Calculated properties

Within DFT-HSE06, InScAl2N4 (P3m1) is found to have a calculated VBM–CBM gap of 2.7 eV. Within DFT-PBEsol, hexagonal close-packed elemental magnesium (-0.8% biaxial strain parallel to (11-20)) is found to have a lattice strain perpendicular to the (11-20) planes of 0.410 %. Within DFT-r2SCAN, cotunnite-type magnesium dihydride is found to have a mass density of 1.788 g/cm³, a mean nearest-neighbour (NN) spacing of 1.983 Å, a unit cell dimension a of 5.239 Å, a b of 3.119 Å, a c of 5.985 Å and a minimum Mg–neighbor distance d_min of 1.974 Å. As measured, MgH2 (P42/mnm) has a density of 1.45 g/cm³. LaYAl2O6 (P4/mmm) (-1.6% uniaxial strain along [001]) was studied in PBE0@PBE, where its calculated VBM–CBM gap equals 5.4 eV.